Computed values

crystal & case & theory & remark & result \\
\hline
the reaction Ru(hfac)2(CO)2* → Ru(CF3C(O)CC(CF3)O)(hfac)(CO)2* + H* on Ru(0001) precovered with 15.7 Zn per nm² & 1.59 nm² cell, hfac: hexafluoroacetylacetonate & RPBE//rev-vdW-DF2 & the barrier may be too high, as the path starts above the reactants' lowest state; the reactant is unbound in this method, so this means little & E$_a$ from the adsorbed reactant 4.57 eV \\
reaction NiCp(NO)* → Ni(Cp)* + NO* on Al/Ni-terminated NiAl(110) precovered with 6.4 CH3 per nm² & 0.94 nm² cell & optB88-vdW//rev-vdW-DF2 & the same calculation in rev-vdW-DF2 missed its lab check on clean surfaces' barriers; the saddle has no imaginary mode on a rigid slab & E$_a$ from the adsorbed reactant 0.79 eV; energy of the activated complex relative to the reactant in the gas phase -1.11 eV; change in transition-state energy from the clean surface, with both energies relative to the gas 0.51 eV \\